When a freestanding Hf₀.₅Zr₀.₅O₂ membrane with (001) faces and 6 cation layers, derived from the polar oIII polymorph (Pca2_1) (polar axis c, Hf and Zr in alternate planes, in-plane lattice relaxed, with areas as cut, with 1 × (OH⁻ added on the positive face and H⁺ added on the negative face) per 26 Å² cell) is calculated with one-shot HSE06 on r2SCAN+rVV10 orbitals and geometries (remark: not checked against measurements), the E_surf (mean of both faces, relative to the crystal and free H2O at 0 K) is 1.17 J/m2, the E − E_ref (ref.: bulk monoclinic P21/c with isolated H₂O at 0 K) is 388.4 meV per cation and the bulk energy difference ΔE, parent phase minus monoclinic (P21/c) phase is 66.7 meV per cation.